Computed values

We ran LDA on HfV2SiC4 [No. 156] (at a pressure of 4 GPa) and found that its electronic DOS in a window of about ±0.2 eV centered on the Fermi energy is 0.667 states/eV per atom.